When La3Ag3Bi4 intermetallic in I-43d is calculated with HSE06 hybrid DFT, the computed band-gap energy is 0.76 eV. We ran r²SCAN+U+rVV10 on CoO(OH) in R3m and found that its computed band-gap energy is 2.69 eV. When Rb2LiTlF6 in Fm-3m is calculated with HSE06 hybrid DFT, the computed band-gap energy is 5.55 eV. When RbK3S2 in Pn-3m is calculated with HSE06 hybrid DFT, the computed band-gap energy is 3.10 eV. When rubidium chromium oxide (RbCrO2) in R-3m is calculated with GGA-PBE, the computed band-gap energy is 1.66 eV. When TlCdO2Cl in P2_1/m is calculated with HSE06 hybrid DFT, the computed band-gap energy is 1.19 eV. We ran HSE06 hybrid DFT on Cu4TiTe4 in R3m and found that its computed band-gap energy is 0.24 eV. When scandium platinum boride (ScPt2B) in P6_222 is calculated with r2SCAN meta-GGA, the computed band-gap energy is 0.00 eV. When cesium protactinium selenide (CsPaSe3) in Pm-3m is calculated with HSE06 hybrid DFT, the computed band-gap energy is 1.58 eV. We ran r2SCAN meta-GGA on AuHg in P-3m1 and found that its computed band-gap energy is 0.00 eV. We ran HSE06 hybrid DFT on NaH3F4 in R-3 and found that its computed band-gap energy is 9.90 eV. We ran HSE06+D3 on BaTh2SeS4 in I4/mcm and found that its computed band-gap energy is 1.50 eV.